First-principles data

clean GaAs(110), reaction H2S(g) → SH* + H* (dissociative adsorption; SH goes to the Ga atom and H to the As atom) at two bonded surface atoms (bare Ga and bare As), 1.35 nm² cell; rev-vdW-DF2//r²SCAN+rVV10 (remark: r2SCAN+rVV10 missed its lab check on barriers); activation energy from the adsorbed state: 0.98 eV; transition-state energy relative to the separated reactants: 0.24 eV; reverse barrier: 1.01 eV
Zn₂SnO₄ (P₄₁₂₂) doped with 1.5×10^21 cm^-3 Ti on Zn sites (6.25% substitution), charge-neutral periodic doping, site bonded to 6 oxygen atoms, cell fixed to the undoped r2SCAN lattice, dopant site symmetry 2, no spin-orbit interaction; TASK on r²SCAN geometries (remark: the same calculation in HSE06 missed its lab check); calculated ΔE_g (undoped host, same electron density, jellium background): -0.055 eV; optical bandgap increase of the undoped host with as many excess electrons in a homogeneous neutralizing background: 1.244 eV; conductivity effective mass of the undoped host with an equal electron concentration in jellium: 0.481 m0; unscreened plasma energy ħω_p of the undoped host at the same electron density in jellium: 2.10 eV